We ran r2SCAN+rVV10 on a (10-1) slab of SiC6As2H18Cl4 in No. 14 and found that its γ_surf is 0.13 J m-2.

We ran r2SCAN+rVV10 on a (116) slab of Hg2Cd2ZnSe5 in No. 119 and found that its γ_surf is 0.44 J m-2.

We ran r2SCAN+U on a (1-10) slab of Y16TaMo15O48 in No. 2 and found that its γ_surf is 1.51 J m-2.

We ran r²SCAN on a (130) slab of LaRhIn2 in No. 63 and found that its γ_surf is 0.91 J m-2.